Simulation summary

CdZn5O6 in C222
functional: hybrid DFT (HSE06)
calculated lowest direct band-gap energy E_dir: 2.035 eV